Simulation summary

LC-ωPBE-D3(BJ)/SMD//B3LYP-D4 with no outer waters and a literature proton hydration energy run on loss of H⁺ from [TaOF₂(OH)₂(H₂O)]⁻ to give [TaOF₂(OH)₃]²⁻ in aqueous solution (remark: the same calculation in ωB97M-V/SMD missed its lab check; the method's mean absolute error on like measurements is 4.1 log units) finished: pKa at 25 °C = 12.4
PBEsol ΔSCF on r²SCAN+rVV10 geometries run on hydroxylated monoclinic HfO2(001), with 7.6 bridging OH per nm², Ta atom (in C12H29N3Ta; bonded to 3 N, and to 3 O of the surface) of the adsorbed product of the step O-H* + Ta(NtBu)(NEt2)3 → O-Ta(NtBu)(NEt2)2* + HNEt2, coverage 0.95 per nm² (remark: not checked against measurements; the product may have lower forms; less sure for a transition metal in a compound) finished: core-level Ta 4f7/2 binding-energy shift (relative to Ta bonded to 4 N in gaseous Ta(NtBu)(NEt2)3) = 0.41 eV
r²SCAN-D4//ωB97X-D3(BJ) run on gas-phase ligand exchange between Ti(CH₃)Cl₃ and AlH(CH₃)₂ to form TiHCl₃ and Al(CH₃)₃ (remark: not checked against measurements) finished: transition-state enthalpy at 298 K (relative to the separated reactants, singlet path, step 1 of 2) = -9.5 kJ/mol
optB88-vdW on rev-vdW-DF2 geometries run on pristine anatase TiO₂(101), ordered monolayer of the phosphonic acid C12H24F3O3P (R-PO(OH)2 → RPO3H* + H*, R = 12,12,12-trifluorododecyl, H* on a surface anion) (remark: not checked against measurements; a small difference, which magnifies errors; at one density or more, protons moved, so the layer isn't quite the equation's product) finished: reaction energy per added molecule (on going from 3.45 to 3.88 per nm², negative if favourable) = -3.1 eV
rev-vdW-DF2 run on hydroxylated hexagonal La2O3(0001), with 10.0 OH per nm², band of the La-O stretch of OH bonded to two La and Mo (mixed with the antisymmetric La-O stretch of O bonded to three La and Mo; one mode per cell) at the reacting site after the step O-H* + MoO2Cl2 → O-MoO2Cl* + HCl, 1.2 nm² cell (remark: such values missed their lab check in r2SCAN+rVV10; one of several forms of this termination; the product may have lower forms) finished: harmonic wavenumber = 385 cm-1
r²SCAN run on theta-Al2O3 in C2/m, interstitial Zr, in the lowest form on its migration path (remark: a rival form or path lies close; not checked against measurements) finished: lowest principal value of the elastic dipole (positive if it expands the crystal) (charge +2, Fermi level at the valence band top) = 25.8 eV, middle principal value of the elastic dipole (positive if it expands the crystal) (charge +2, Fermi level at the valence band top) = 32.3 eV, highest principal value of the elastic dipole (positive if it expands the crystal) (charge +2, Fermi level at the valence band top) = 37.1 eV
optB86b-vdW on r²SCAN geometries run on ScAl in Pm3̄m, No. 221, Cr diffusing by the vacancy mechanism, Al-site species + V_Al pair, chemical-potential range cut off by elemental precipitation or spontaneous vacancies, stability against other compounds not imposed (remark: the same calculation in r2SCAN missed its lab check; the whole cell distorts, so it may depend on the cell's size; an upper bound; diffusion in real samples may be far faster) finished: activation energy of diffusion with equilibrium vacancies (Sc-rich) = 3.13 eV, activation energy of diffusion with equilibrium vacancies (Al-rich) = 4.08 eV
PBEsol run on B interstitial at the coincidence-site interface between θ-CuAl₂(001) (Al-terminated) and WC-type TaN(0001) (N-terminated), 1.08 nm² of interface per solute atom, surface cell ratio 3:15, relative rotation 15°, residual TaN strain 0.1% / -3.7% (remark: the same calculation in r2SCAN missed its lab check; an idealized interface, with no sites tried inside the TaN; may depend strongly on the coverage; the conductor would break within itself first; the fracture surfaces are metastable) finished: Rice-Wang change in the work of separation per solute atom (negative if embrittling) (solute on the TaN fracture surface) = -2.30 eV
rev-vdW-DF2 run on H in place of one Si atom 5.4 Å below the Si-terminated C49-TiSi2(021) surface, axes a < c < b, H sits at the side of the vacancy, whose formation is included (remark: this method missed its lab check on pure metals; the real surface would probably be partly covered by its own adatoms) finished: substitution energy (H taken from gaseous ½ H2, Si returned to solid Si) = 1.47 eV
harmonic transition-state theory on optB88-vdW//rev-vdW-DF2 run on ZnF* dissociation to Zn* and F* on the Pt(111) surface (remark: the same calculation in rev-vdW-DF2 missed its lab check on barriers) finished: log10 of the forward rate constant in s⁻¹ (200 °C) = -1.4, log10 of the forward rate constant in s⁻¹ (300 °C) = 0.9, log10 of the forward rate constant in s⁻¹ (400 °C) = 2.5, log10 of the backward rate constant in s⁻¹ (300 °C, per site at unit coverages) = 11.8
r²SCAN run on molybdenum in Im3̄m, No. 229, interstitial O-O pair, supercell of 108 sites, pair distance 2.53 Å, 1 shared host neighbour, each O with 5 neighbouring Mo (remark: not checked against measurements; the interaction reaches far, so further shells and periodic images may matter) finished: binding energy (positive if they attract) = 0.596 eV
r²SCAN run on diffusion of the Si vacancy along the coincidence interface of tetragonal MoSi2(110) with Ru(0001), 7:19 lattice match, 4.2° rotation, strains of 1.6% and 1.3% in Ru (remark: this method missed its lab check; an idealized interface) finished: migration barrier in the easiest direction minus the bulk's, plus the segregation energy = -0.30 eV
r²SCAN+rVV10 run on Ge(100)-(2×1), with one H on each dimer atom, etch step (*Ge)2(*GeH)Ge• + Br2(g) → (*Ge)2(*GeH)GeBr + Br(g) (the dangling bond taking Br from Br2), 1.28 nm² cell (remark: its k-points omit Γ, so the gap may be too wide) finished: highest occupied level of the slab (before the step, relative to vacuum) = -4.93 eV, lowest unoccupied level of the slab (before the step, relative to vacuum) = -4.18 eV
r²SCAN+rVV10 run on amorphous Hf₂Si₂O₅N₂ network, reaction Hf-N + H2 → Hf-H + H-N of one molecule with one Hf-N bond, for a representative 2.22 Å bond between the Hf under attack (bound to 3 O, 4 N) and the leaving-group N (bound to 4 Hf, at 94°, 112° and 113° to the bond) (remark: not checked against measurements; a learned potential made the glass; the search is unsure in glasses with a metal; includes a lasting rearrangement of the glass) finished: energy of the molecule beside the bond before it reacts (relative to the free gas and the empty glass) = -0.29 eV
ωB97M-V/SMD//B3LYP-D4 run on first transition state for Al–P bond cleavage in Al(OH)₂(H₂O)-PH₂ (AlP cluster model) by HBr in water, 3 further explicit waters, etchant at 1 mol/L, its parts already together, a path on which the metal first binds the new group; at this point: H transfer finished: Al-P Wiberg bond order (bond to the leaving group) = 0.69, intrinsic atomic orbital charge on the central Al = 1.42 e, intrinsic atomic orbital charge on the leaving P = -0.12 e
r²SCAN+rVV10 run on HBr on F-terminated TiN(111), with a full F layer occupying the next N layer's sites, not dissociated, surface concentration 1.08E14 cm-2 (remark: an idealized termination) finished: shortest nonbonded distance from adsorbate H to surface F = 2.22 Å, largest change in Br-H bond length on adsorption = 0.003 Å
r²SCAN+rVV10//rev-vdW-DF2 run on the reaction O3* → O2* + O* on Ru(10-15) precovered with 8.9 O per nm², 1.35 nm² cell (remark: not checked against measurements; an adsorbed state may be short-lived; it may split as it lands; the layer rearranges into a higher form than its reference, and a lower one may exist; the search may have missed a lower arrangement of the layer) finished: reaction energy (each species adsorbed separately) = -2.68 eV
detailed balance with unit sticking on optB88-vdW//rev-vdW-DF2 run on HN(CH₃)₂ adsorbed on the Al/Ru-terminated RuAl(110) surface (remark: the same calculation in rev-vdW-DF2 missed its lab check on binding energies) finished: log10 of the desorption rate constant in s⁻¹ (200 °C) = 4.1, log10 of the desorption rate constant in s⁻¹ (300 °C) = 6.3, log10 of the desorption rate constant in s⁻¹ (400 °C) = 7.8
PBEsol on HSE06 geometries run on baddeleyite (zirconia), Cl–N defect pair (Cl_O–N_O), charge state -1, total spin 1/2, O sites with CN = 4 (avg. O–Zr 2.21 Å) and CN = 3 (avg. 2.09 Å), point group ≈ C1 finished: net spin on all the Cl atoms = 0.01 electrons, net spin on all the N atoms = 0.00 electrons, net spin on all the O atoms = 0.30 electrons, net spin on all the Zr atoms = 0.68 electrons
transition-state theory with Eckart tunneling on PBE0-D3(BJ)//ωB97X-D3(BJ) run on the gas-phase protolysis Hf(N(CH3)2)4 + CH3OH → Hf(N(CH3)2)3(CH3O) + HN(CH3)2 (remark: the same calculation in ωB97M-V missed its lab check on rates; overstated, as the saddle lies below the reactants) finished: log10 of the rate constant in cm³ molecule⁻¹ s⁻¹ (100 °C, high-pressure limit) = -10.0, log10 of the rate constant in cm³ molecule⁻¹ s⁻¹ (200 °C, high-pressure limit) = -11.0, log10 of the rate constant in cm³ molecule⁻¹ s⁻¹ (300 °C, high-pressure limit) = -11.6, log10 of the rate constant in cm³ molecule⁻¹ s⁻¹ (400 °C, high-pressure limit) = -12.0
PBEsol on HSE06 geometries run on zinc-blende SiGe, P–O defect pair (P_Ge–Oᵢ), an ordered alloy, charge 0, spin 1/2, about Cs symmetry, nucleus: P with 1 O at 1.59 Å and 3 Si at 2.31 to 2.32 Å, part of the defect and with the most spin (remark: this charge is never the stable one; probably depends on the cell's size; sensitive to the k-mesh; the isotropic part lacks core polarization; in a test radical the isotropic part was over 25% off the all-electron value) finished: isotropic ³¹P hyperfine coupling a = 289 MHz, axial ³¹P hyperfine coupling b (A∥ = a + 2b) = 19.2 MHz
optB88-vdW//rev-vdW-DF2 run on CH₃CH₂O* on hfac-precovered Ir(111) (1.9 hfac/nm²), 1.61 nm² cell, hfac: hexafluoroacetylacetonate (remark: the same calculation in rev-vdW-DF2 missed its lab check on clean surfaces; the clean surface's cell may differ in width) finished: change in adsorption energy from the clean surface (positive if weaker) = 0.02 eV
RPBE run on Cu_Ni at the CSL interface between NiAl(110) and bcc Ta(110), 1 solute per 0.70 nm², 2:3 surface unit cell match, twist angle 0°, Ta strain 0.1% and 0.1% (remark: the same calculation in r2SCAN missed its lab check; an idealized interface, with no sites tried inside the Ta; the conductor would break within itself first) finished: Rice-Wang change in the work of separation per solute atom (negative if embrittling) (solute on the NiAl fracture surface) = -0.28 eV
PBEsol run on Ni₅Al₃ in Cmmm, No. 65, Ni randomly substituted for Al, 6.2 per 100 lattice sites, i.e. 17% of the Al sublattice, ferromagnetic initialization finished: mean size of an atom's magnetic moment = 0.00 μB, largest size of an atom's magnetic moment = 0.24 μB
r²SCAN on HSE06 geometries run on low quartz (silica), substitutional Ir impurity at the Si site, charge -1, spin 1, about C2 symmetry, nucleus: O with 1 Si at 1.60 Å and 1 Ir at 1.94 Å, 1.94 Å from the atom with the most spin, mean of 2 alike finished: net spin on the atom (in its Voronoi cell) = 0.160 electrons
RPBE run on tantalum substituted for aluminum at the coincidence interface of RuAl(110) and oxygen-terminated alpha-quartz SiO₂(0001), 1.26 nm² of interface per solute atom, surface cell ratio 10:6, relative rotation 0°, residual SiO₂ strain 1.1% / -1% (remark: the same calculation in r2SCAN missed its lab check; an idealized interface, with no sites tried inside the SiO2; the partner has distorted; the host has moments that may be an artifact; the interface was relaxed in a higher electronic state; the conductor would break within itself first; the fracture surfaces are metastable; the bare oxygen-rich face may have a lower form) finished: Rice-Wang change in the work of separation per solute atom (negative if embrittling) (solute on the RuAl fracture surface) = 0.08 eV
binary-encounter-Bethe (BEB) theory on G0W0 levels//ωB97X-D3(BJ) run on gaseous HfCl(OMe)2, name: chlorodimethoxohafnium (remark: not checked against measurements) finished: total electron-impact ionization cross section at 50 eV = 17.0 Å², total electron-impact ionization cross section at 70 eV = 18.0 Å², total electron-impact ionization cross section at 100 eV = 17.5 Å², total electron-impact ionization cross section at 200 eV = 14.0 Å², total electron-impact ionization cross section at 500 eV = 8.29 Å², total electron-impact ionization cross section at 1000 eV = 5.04 Å²
LAK on r²SCAN geometries run on amorphous InGaZnO_x (In/Ga/Zn molar ratio 3/1/1), O atom (bonded to 3 In; 3.25 Å from the defect) at interstitial H (charge -1; as a hydroxyl; nearest metals Ga at 2.5 Å, In at 2.7 Å, Ga at 2.7 Å, In at 2.9 Å and Ga at 3.1 Å) (remark: such values missed their lab check; a learned potential made the glass; it may ionize in a larger cell; metals trap two of the electrons, and in HSE06 such forms are almost never as stable as charge +1; includes a lasting rearrangement of the glass) finished: quadrupole coupling C_Q of ¹⁷O = 3.55 MHz
optB88-vdW//rev-vdW-DF2 run on MoO₂NBr* → MoO₂Br* + N* on the Mo/N-terminated β-Mo₂N(001) surface (remark: this method puts whole depositions too far uphill) finished: reaction energy (each species adsorbed separately) = -0.24 eV
HSE06 run on As-vacancy defect near the Al₂O₃–In₀.₅Ga₀.₅As(001) (cation-terminated) interface, 7.9 Å into the In₀.₅Ga₀.₅As from interface 1, its upper cation-terminated (001) face against Al₂O₃ (remark: one site in one model; one charge is only metastable; this method missed its lab check) finished: transition level above valence band of In0.5Ga0.5As (+1/0) = 0.76 eV, transition level above valence band of In0.5Ga0.5As (+1/-1) = 0.72 eV, transition level above valence band of In0.5Ga0.5As (0/-1) = 0.68 eV, transition level above valence band of In0.5Ga0.5As (-1/-2) = 1.15 eV
PBEsol run on anatase cell of 16 TiO₂ units with 2 La and 1 W occupying Ti positions, most favorable arrangement found, P1 symmetry, no external stress, a ≤ b in the ideal anatase frame (remark: not checked against measurements; the cell is polar, so this may be a frozen ferroelectric's response; includes local shifts around the defects) finished: ionic polarization from formal charges = 4.7 μC/cm²
PBEsol on HSE06 geometries run on C in Fd-3m, Al on C's site next to N on C's site, charge -1, spin 1/2, about Cs symmetry finished: net spin on all the Al atoms = 0.00 electrons, net spin on all the C atoms = 0.80 electrons, net spin on all the N atoms = 0.20 electrons